Calculations on Sc2GaP [Cmcm] with r²SCAN yield a mean atomic volume of 19.5 Å³/atom.